SOGGA gives TaWMo4RhIr (space group Pmm2) a near-Fermi-level density of states (DOS, window half-width ≈ 0.2 eV) of 1.141 states/eV per atom.
GAM gives Ba₄AgAu₂Bi (space group R3m) (R3m-type order, 25% pairs of dissimilar atoms) (remark: doubtful: it includes the strain energy of another functional's geometry) a formation energy from the elements of -0.4 eV per atom.
HSE predicts that Pt₅Pd₂Zn (space group I4/mmm) has a calculated VBM–CBM gap of 0.0 eV.
PET-MAD-S 1.6 (machine-learned potential) gives Na₂TlInBr₄ (space group P2/m) (P2/m-type order, 62% pairs of dissimilar atoms) a volume of 33 Å³/atom.
HSE03 predicts that WHfTe₄ (space group Cm) (using the WVTe₄ cell parameters) has a calculated VBM–CBM gap of 0.0 eV.
HISS gives Mg₄NiRhPd₂Sb₄ (space group I222) (using the Mg₄NiRhCo₂Sb₄ cell parameters) a calculated VBM–CBM gap of 0.0 eV.
r²SCAN gives InSnAs (space group I4mm) a near-Fermi-level density of states (DOS, window half-width ≈ 0.2 eV) of 0.462 states/eV per atom and a Fermi velocity averaged over the Fermi surface of 9.716 10⁵ m/s.
r²SCAN predicts that ordered Ge₀.₂₅Si₀.₇₅ (space group P4̄m2) has an elastic-constant Debye temperature T_D of 550.0 K.
OFR2 gives V₅RuGe₂ (space group P4̄m2) a near-Fermi-level density of states (DOS, window half-width ≈ 0.2 eV) of 0.544 states/eV per atom.
TM predicts that Hf₄CN (space group Cmmm) has a formation energy from the elements of -1.0 eV per atom.
N12-SX predicts that theta-Al₂Cu (space group I4/mcm) has a calculated VBM–CBM gap of 0.0 eV. Experimentally, it has a band gap of 0 eV (Al2Cu type, a metal, no gap).
HSE06+D3(BJ) gives C₅H₅Cl₃Ti (space group P2₁/m) a calculated VBM–CBM gap of 3.8 eV.
DFT-LDA gives ordered In₀.₅Ga₁.₅AsBi (space group Pmm2) a volume of 28 Å³/atom.
SCAN+rVV10 predicts that C₁₀H₆Cl₂N₂S₂ (space group P1̄) (at a pressure of 1 GPa) has a calculated VBM–CBM gap of 2.5 eV.
MACE-MPA-0 (machine-learned potential) gives iron diboride (FeB₂) (space group P6/mmm) a wavenumber of the lowest-lying optical phonon at the Brillouin zone centre (negative if imaginary) of 251.3 cm^-1.
r2SCAN+rVV10 gives Ti₄PtS₁₀ (space group C2/m) ((001) biaxial strain, ε = +3%) a calculated VBM–CBM gap of 0.4 eV.